Simulation summary

Crystal; Symmetry; Case; Method; Remark; Result; lab value
Sc2SCl2; No. 164; -; r²SCAN+rVV10; -; "modulus of elasticity in shear 17 GPa; modulus of elasticity in tension 45 GPa"; -
Ag2Al; No. 63; -; r2SCAN; -; "width of the spectral range with hyperbolic behavior 0.00 eV; CIE 1976 a,b chroma 9; L* 79; a* (+ red, − green) 9; b* component in CIE L*a*b* color space -2; lowest principal plasma energy 7.02 eV"; -
CsAlO2; No. 64; temperature: 300; r2SCAN; -; κ_ph ∥ c (300 K, BTE, r2SCAN) 4.60 W/(m·K); -
2H-LiNbSe2; P63/mmc; -; r²SCAN+rVV10; -; E_form -1.3 eV atom⁻¹; -
Cu6AgZn6; I4/mmm; (110) surface; r2SCAN; -; vacuum work function 4.8 eV; -
HgZnSe2; No. 33; temperature: 300; Boltzmann equation in r²SCAN; -; "direction-averaged lattice contribution to the thermal conductivity at 300 K from Boltzmann transport theory at the r2SCAN level 0.80 W/(m·K); lowest directional κ_L at 300 K (r2SCAN, phonon BTE) 0.75 W/(m·K); ratio of maximum to minimum directional lattice thermal conductivity at 300 K from the Boltzmann transport equation with the r2SCAN functional 1.15; average relative linewidth ⟨Γ/ω⟩ at 300 K from the r2SCAN phonon Boltzmann equation 5.20 %; fractional contribution of intermode tunnelling to κ_ph at T = 300 K from the phonon Boltzmann equation in r2SCAN 14.00 %"; -
Sr2MgZn(CN2)4; No. 50; -; r²SCANh; -; "calculated E_g^SOC 4.93 eV; density ρ 3.40 g/cm^3; signed distance to the hull of all other phases (positive above) 61 meV per atom"; -
LiSmBi2; No. 129; -; r2SCAN; -; resistivity ρ at 300 K 32 μΩ-cm; -
MnFe2TiO6; R-3; -; r²SCAN+U; -; mean atomic volume 11 A^3/atom; -
Ag3Au3Sn10P12; R3m; -; r²SCAN+rVV10; -; mean atomic volume 23 A^3/atom; -
VO2; No. 14; -; r2SCAN; -; "density ρ 4.72 g/cm^3; signed distance to the hull of all other phases (positive above) 14 meV per atom; cohesive energy of the solid 6.07 eV atom⁻¹; D(E_F) 0.22 per eV per atom"; "VO2 (monoclinic, P21/c): cohesive energy = 5.9241 eV per atom (0 K); VO2 (C4 (rutile type), P42/mnm): density = 4.65 g/cm³"
Ba3LaZr2Ti2N8; No. 99; -; r²SCAN+rVV10, for the best-conducting or the mean polarisation; -; lowest plasmon excitation energy (polarization-averaged or polarized along the best-conducting direction) 0.96 eV; -
LiNiO2; No. 141; -; r²SCAN+U; -; "density ρ 4.91 g/cm^3; signed distance to the hull of all other phases (positive above) 30 meV per atom; D(E_F) 0.15 per eV per atom"; LiNiO2 (R-3m): density = 4.78 g/cm³
Ba2Re2O9(101) surface; No. 19; -; PBEsol; -; surface energy γ 0.2 J/m2; -
Bi2MoO6; Aea2; (111) surface; r2SCAN; -; surface energy γ 0.6 J/m2; -
IrTe3; No. 14; gap: own, wavelength: 365, period: 100, width: 30, height: 150; r²SCAN+rVV10, with independent particles; -; "film refractive index at 365 nm 3.36; extinction coefficient κ of the film at a wavelength of 365 nm 2.85"; -
Ba2SrAu2Al2O5; No. 1; -; r2SCAN; -; E_form -2.5 eV atom⁻¹; -
Na4F; No. 166; -; r2SCAN; -; E_form -1.1 eV atom⁻¹; -
Cs5RbIn2Bi2As2(001) surface; No. 5; -; r²SCAN+rVV10; -; surface energy γ 0.2 J/m2; -
Hg8ZrTi7O24; No. 146; -; r²SCANh; -; calculated electronic band gap 2.5 eV; -
TlFe2Te2; Cmmm; -; r2SCAN; -; "density ρ 7.37 g/cm^3; cohesive energy of the solid 3.34 eV atom⁻¹"; -
Ta5Mo4B2; Cmmm; (111) surface; r2SCAN; -; vacuum work function 4.6 eV; -
Bi6IrO12; No. 148; temperature: 300; r2SCAN; without scattering by spins; "lattice thermal conductivity along the most conductive direction at 300 K (BTE, r2SCAN) 2.38 W/(m·K); r2SCAN-BTE orientationally averaged lattice thermal conductivity at 300 K in the isotopically pure limit 1.93 W/(m·K); κ_lat along the a axis at 300 K from the phonon Boltzmann equation in r2SCAN 1.71 W/(m·K); lattice thermal conductivity along the b axis at 300 K (BTE, r2SCAN) 1.71 W/(m·K); κ_ph ∥ c (300 K, BTE, r2SCAN) 2.38 W/(m·K)"; -
Hf3O(01-12) surface; No. 167; -; r2SCAN; -; surface energy γ 2.2 J/m2; -
Cu2Sn2Si3P6; No. 121; -; r2SCAN; -; bulk modulus K 33 GPa; -
Cs2MnZrTa2O6F6; No. 12; -; r²SCAN+U+rVV10; -; calculated minimum direct band gap 3.66 eV; -
CuAlSiO4; No. 148; -; r²SCAN+U; -; "modulus of elasticity in shear 40 GPa; modulus of elasticity in tension 109 GPa"; -
MgZnGe2As4; No. 5; -; r²SCAN+rVV10; -; "modulus of elasticity in shear 35 GPa; modulus of elasticity in tension 90 GPa"; -
SbI4(110) surface; No. 215; -; r²SCAN+rVV10; -; vacuum work function 5.7 eV; -
SrMn(CO3)2; No. 2; -; r²SCAN+U; -; frequency of the lowest-lying optical mode 65 cm-1; -
TiSe; P-6m2; -; r²SCAN+D4; -; net magnetic moment μ 0.0 Bohr magnetons per atom; -
CuReO4; Cmcm; -; r²SCAN+U; -; E_form -1.5 eV atom⁻¹; -